Within r²SCAN+rVV10, antipolar orthorhombic (Pbca) HfO2 with Sc on 12.5% of the cation sites and compensating vacancies on 3.12% of the O sites (clamped to the polar phase's (001) plane at 0% biaxial strain, in its own lowest orientation, one quasi-random Hf28Sc4O62 cell) is found to have a crystal volume per cation-sublattice site of 33.08 Å³ and an average in-plane stress (positive = tensile, negative = compressive) of 1.1 GPa.
(Sc, H)-codoped Pbcn Hf₀.₅Zr₀.₅O₂ with 6.25% of the cations replaced by Sc and 3.12% of the anions by H (fully relaxed, single Hf₁₅Zr₁₅Sc₂O₆₂H₂ SQS) was studied in r²SCAN+rVV10, where its crystal volume per cation-sublattice site equals 36.51 Å³.
Within r²SCAN+rVV10, layered hexagonal GaN alloyed with In (8.33% of the cation sublattice), flat layers imposed (lattice-matched in plane to wurtzite (0001), biaxially strained by +1%, one SQS supercell (Ga₄₄In₄N₄₈)) is found to have a crystal volume per cation-sublattice site of 22.73 Å³, an axial ratio of 1.545 and an average in-plane stress (positive = tensile, negative = compressive) of -13.1 GPa.
Within r²SCAN+rVV10, wurtzite GaN with Be on 25% of the cation sites and Si on 25% of the cation sites (stress-free, one quasi-random Ga24Be12Si12N48 cell, uniform polarization reversal through the layered hexagonal structure) is found to have a transition-state cell volume normalised by the number of cation sites of 19.82 Å³, a lattice parameter ratio c/a of the transition-state structure of 1.522 and a calculated VBM–CBM gap (at the transition state) of 1.83 eV.